formula  case  functional  r_H–O (bond formed during the reaction) [Å]  Mayer bond order of the new H–O bond made by the reaction
the reactant complex of the gas-phase protolysis Co(acac)2 + CH3CH(CH3)OH → Co(CH3CH(CH3)O)(acac) + Hacac  quartet; Hacac: acetylacetone (enol), acac: acetylacetonate  ωB97X-D3(BJ)  1.95  0.04